* wurtzite GaN, Cd–Ca defect pair (Cd_Ga–Ca_Ga), charge +1, spin 3/2, about C1 symmetry, nucleus: Ga with 4 N at 1.92 to 1.96 Å, 1.96 Å from the atom with the most spin, the lower in isotropic coupling's size of 2 such: PBEsol on HSE06 geometries (remark: a state with opposed spins is lower; the ground state is unsure) quadrupole coupling eQVzz/h of ⁶⁹Ga 12.6 MHz, net spin on the atom (in its Voronoi cell) -0.001 electrons